Computed values

polar orthorhombic Pca2₁ HfO2 with Al on an Hf site paired with a vacant O site at the 180° domain wall on (010) (tetragonal order retained and polar layers in registry across the DW, defect charge +1, sites (0, 0, 0) and (-0.25, -0.25, 0.25) of the nonpolar reference cell, O site coordination 3, 1 pair/53 Å² of DW, DW propagation by intra-tetrahedral O displacement) was studied in PBEsol on r2SCAN+rVV10 geometries (remark: not checked against measurements; the wall slides freely from some places; uncorrected for its images' field, which can attract the wall), where its highest overall energy barrier for domain-wall motion past the defect in the easier direction equals 1.377 eV and its maximum cumulative energy rise as the domain wall passes the defect, harder direction equals 1.412 eV.
a (Sc_Al)₂ complex at the 180° domain wall lying in the (21-30) plane of wurtzite AlN (IDB* model, kink interval 2½ cells, step mechanism: kink motion, charge: 0, sites: (0.333, 0.667, 0) and (-0.667, -0.333, 0) in nonpolar parent cell coordinates, wall area per defect: 82 Å²) was studied in r2SCAN on r2SCAN+rVV10 geometries (remark: not checked against measurements), where its highest overall energy barrier for domain-wall motion past the defect in the easier direction equals 1.128 eV, its maximum cumulative energy rise as the domain wall passes the defect, harder direction equals 1.143 eV and its ΔE‡ for motion of the undefected domain wall, same area of wall equals 1.027 eV.
Within r2SCAN+rVV10, a vacant O site at the 180° domain wall lying in the (100) plane of the polar o-phase (Pca2₁) of Hf0.5Zr0.5O2 (with the tetragonal pattern reversed and the polar layers in register, cations ordered in planes that alternate along c, charge +2, defect at (0.25, 0.25, 0.25) of the non-polar parent's cell, 4-fold O site, one defect per 51 Å² of wall, wall moving with oxygen crossing the cation plane) (remark: not checked against measurements; the wall slides freely from some places; a well on the path isn't counted; uncorrected for its images' field, which can attract the wall) is found to have a highest overall energy barrier for domain-wall motion past the defect in the easier direction of 0.426 eV and a maximum cumulative energy rise as the domain wall passes the defect, harder direction of 0.483 eV.
a vacancy of Pb paired with a vacancy of O at the head-to-tail 90° domain wall on (101) in tetragonal PbTiO3 (charge 0, defect at (0, 0, 0) and (-0.5, -0.5, 0) of the non-polar parent's cell, one defect per 89 Å² of wall) was studied in PBEsol on r2SCAN+rVV10 geometries (remark: not checked against measurements; a lower bound), where its highest overall energy barrier for domain-wall motion past the defect in the easier direction equals 0.301 eV, its maximum cumulative energy rise as the domain wall passes the defect, harder direction equals 0.701 eV and its ΔE‡ for motion of the undefected domain wall, same area of wall equals 0.047 eV.
Within r2SCAN+rVV10, La-doped 180° (100) domain wall (La on the Hf site) in the polar orthorhombic Pca2_1 phase of HfO2 (tetragonal mode in phase across the wall, in-register polar layers, -1 charge state, defect position (0, 0, 0) in nonpolar parent cell units, one defect every 51 Å² of wall, non-crossing wall motion (O within its cation tetrahedron)) (remark: not checked against measurements; the wall slides freely from some places; the fixed cell favours places midway through a step; depends on the cell's width; uncorrected for its images' field, which can attract the wall) is found to have a highest overall energy barrier for domain-wall motion past the defect in the easier direction of 0.491 eV and a maximum cumulative energy rise as the domain wall passes the defect, harder direction of 0.500 eV.
Within r2SCAN+rVV10, (B_Al, O_N) defect pair at the 180° domain wall parallel to (11-20) in hexagonal wurtzite AlN (armchair IDB, pair at (0.333, 0.667, 0) and (-0.333, 0.333, 0) of nonpolar parent cell, total charge +1, DW area 107 Å²/pair, moving DW kept flat) (remark: not checked against measurements; uncorrected for its images' field, which can attract the wall) is found to have a highest overall energy barrier for domain-wall motion past the defect in the easier direction of 2.633 eV and a maximum cumulative energy rise as the domain wall passes the defect, harder direction of 2.854 eV.
polar orthorhombic Pca2₁ Hf0.5Zr0.5O2 with Al on an Hf site paired with a vacant O site at the 180° domain wall on (010) (tetragonal pattern maintained, in-register polar layers, cation planes alternating along the c axis, defect charge +1, sites (0, 0, 0) and (-0.25, -0.25, 0.25) in nonpolar parent coordinates, O site with CN = 3, DW area per defect 53 Å², DW motion keeping each O in its cation tetrahedron) was studied in LDA on r2SCAN+rVV10 geometries (remark: not checked against measurements; the wall slides freely from some places; only estimated from the clean wall's barrier; uncorrected for its images' field, which can attract the wall), where its highest overall energy barrier for domain-wall motion past the defect in the easier direction equals 1.301 eV and its maximum cumulative energy rise as the domain wall passes the defect, harder direction equals 1.378 eV.
Y-doped Pca21 HfO2 (Y_Hf + V_O pair at a head-to-tail 90° DW, wall plane (011)) (a twin that exchanges b and c, by the operation (a,c,b), charge +1, defect at (0, 0, 0) and (0.25, -0.25, -0.25) of the non-polar parent's cell, 3-fold O site, one defect per 74 Å² of wall, wall moving with oxygen staying in its cation tetrahedron) was studied in PBEsol on r2SCAN+rVV10 geometries (remark: not checked against measurements; the periodic cell distorts the wall's potential step; the wall slides freely from some places; only estimated from the clean wall's barrier; uncorrected for its images' field, which can attract the wall), where its highest overall energy barrier for domain-wall motion past the defect in the easier direction equals 0.742 eV and its maximum cumulative energy rise as the domain wall passes the defect, harder direction equals 0.742 eV.
Within HSE06 on r2SCAN+rVV10 geometries, a vacant O site at the 180° domain wall lying in the (100) plane of the polar o-phase (Pca2₁) of ZrO2 (DW type: tetragonal pattern conserved with no polar-layer offset, charge: 0, defect position in nonpolar parent cell: (0.25, 0.75, 0.25), site: 3-fold O, DW area per defect: 51 Å², DW motion: O stays in its cation tetrahedron) (remark: not checked against measurements; the wall slides freely from some places; the fixed cell favours places midway through a step; depends on the cell's width) is found to have a highest overall energy barrier for domain-wall motion past the defect in the easier direction of 0.338 eV and a maximum cumulative energy rise as the domain wall passes the defect, harder direction of 0.343 eV.